According to PBEsol on HSE06 geometries, Fe on In's site in zinc-blende InP [F-43m] (charge -1, spin 2, about D2d symmetry, nucleus: Fe with 4 P at 2.43 Å, part of the defect and with the most spin) (remark: transition-metal guests' couplings missed their lab check; a mean over unlike nuclei or directions; another electronic state than HSE06's; the orbital term is left out, and may be large) has an isotropic ⁵⁷Fe hyperfine coupling a of -7.38 MHz and an axial ⁵⁷Fe hyperfine coupling b (A∥ = a + 2b) of -2.02 MHz.
According to HSE, Fe in an interstitial position in zinc-blende GaAs (charge +1, spin 3/2, about C3v symmetry, nucleus: Fe with 4 Ga at 2.56 to 2.62 Å and 6 As at 2.78 to 2.89 Å, part of the defect and with the most spin) (remark: transition-metal guests' couplings missed their lab check; the orbital term is left out, and may be large) has an isotropic ⁵⁷Fe hyperfine coupling a of -15.9 MHz and an axial ⁵⁷Fe hyperfine coupling b (A∥ = a + 2b) of 2.48 MHz.